Q: What does HSE06 on r2SCAN geometries give for an O atom (bonded to 4 In; 2.63 Å from the defect) at an O vacancy (charge +2; the missing O was bonded to 4 In; nearest metals In at 1.9 Å, In at 2.3 Å, In at 2.6 Å, In at 2.8 Å and In at 3.0 Å) in amorphous In₂O₃ (a-In₂O₃) (remark: such values missed their lab check; a learned potential made the glass)?
A: The quadrupole coupling C_Q of ¹⁷O is 1.73 MHz.

Q: What does RPBE//rev-vdW-DF2 give for the elementary step CH₃N* → CH₃* + N* at the Al/Co-terminated (110) surface of CoAl?
A: The activation barrier from the adsorbed reactant is 1.74 eV.

Q: What does scalar-relativistic CCSD(T) give for a neutral Si atom interacting with a neutral W atom in vacuum (lowest electronic state found, relative to the separate atoms) (remark: not checked against measurements; lacks spin-orbit coupling, which matters here; less sure, as one determinant describes the pair poorly)?
A: The interaction energy (1.2 Å apart) is 47.86 eV.

Task: estimate the transition-state theory on optB88-vdW//r2SCAN+rVV10 result for H2 adsorbed on a full inhibitor layer of pyrrole (bound by pyrrole + OH* → C4H4N* + H2O; 2.7 per nm²) on amorphous Al2O3 with 7.2 OH per nm² (1.11 nm² cell, gas at 10 Pa) (remark: r2SCAN+rVV10 missed its lab check on layers' densities and losses; one patch of a glass that a learned potential made; the slab has a lower form).
Answer: log10 of the equilibrium fractional coverage by the intact molecule, ignoring reactions (250 °C) -8.1